a collision-limit estimate on CCSD(T)//PBE0-D3(BJ) with Lindemann falloff predicts that the gas-phase reaction CF2CCHCCF → CFCCHCCF + F (remark: not checked against measurements) has a log10(k_max / s⁻¹) at 300 °C in 100 Pa N₂, with k_max an upper bound on the rate constant of -23.9.
r2SCAN + T-matrix and Boltzmann transport gives S on C's site in C (Fd-3m) (charge +2, no free-carrier scattering, 1e20 defects/cm³) (remark: this method missed its lab check on dopants that give free carriers) a lattice thermal conductivity (T = 300 K, boundary mean free path Λb = 20 nm) of 65.9 W/m-K, a lattice thermal conductivity (T = 300 K, boundary mean free path Λb = 100 nm) of 194 W/m-K and a lattice thermal conductivity (T = 300 K, boundary mean free path Λb = 1000 nm) of 470 W/m-K.
a mean-field microkinetic model on rev-vdW-DF2 (worse than guessing on published processes) predicts that thermal ALD of RuSi using Ru(CO)₅ followed by SiH₄ on Ru/Si-terminated CsCl-type RuSi(110) (doses: 10 Pa for 2 s then 100 Pa for 10 s, with 5 s purges) (remark: this model missed its lab check; growth from the precursor alone may be false; the model has no sink for the precursor's carbon, so any that stays limits growth; unlimited, CVD-like growth from an endless supply of gas, off the film's composition, with solid SiC favoured) has a net growth per cycle of ruthenium at a deposition temperature of 100 °C of 1.3 atoms/nm² and a net growth per cycle of silicon at a deposition temperature of 100 °C of 1.9 atoms/nm².
rev-vdW-DF2 predicts that an ordered monolayer of the thiol C8H18S (R-SH → RS* + ½ H2, R = octyl) on pristine Cu(111) (grafting density 5.21 molecules/nm², 2 per simulation cell) (remark: without the metal adatoms that real thiolates bind) has a number of gauche defects in the chains of 0 per cell, a number of adsorbate–surface bonds averaged over the molecules of 3 per molecule and an average distance from the adsorbate's S to the surface Cu atoms it is bonded to of 2.40 Å.
ωB97M-V//ωB97X-D3(BJ) predicts that dissociative electron capture by gaseous GaHCl₂ to give GaCl₂⁻ and atomic hydrogen (remark: not checked against measurements) has a 0 K thermochemical limit for the reaction of 0.16 eV.
rev-vdW-DF2//r2SCAN+rVV10 predicts that the reaction aniline → NHPh* + H* (by N-H scission, opening one of the surface's Si-O bonds) on dried a-SiO₂ with strained, exposed Si sites and 1.4 free OH/nm² (1.45 nm² of surface per supercell) (remark: not checked against measurements; one patch of a glass that a learned potential made; the slab has a lower form) has a reaction energy before product desorption, relative to the separated reactants of -1.82 eV.
rev-vdW-DF2 on r2SCAN+rVV10 geometries gives the reaction Si-N + H2 → Si-H + H-N of one molecule with one Si-N bond in Si₅₂N₅₆H₁₆ supercell representing Si-rich amorphous SiN:H with 13 at% H (at a typical 1.75 Å bond making Si–N–Si angles of 125° and 127°, target Si bonded to 4 N, leaving N to 3 Si) (remark: the same calculation in r2SCAN+rVV10 missed its lab check on reaction energies; the glass is a bond-switching model) an energy of the product minus that of the free molecule plus the empty glass of 1.08 eV.
optB88-vdW//rev-vdW-DF2 gives *SiH₄ + *F → *SiH₃ + *HF on W(110) (remark: not checked against measurements) a reaction energy with each species adsorbed separately of 1.29 eV.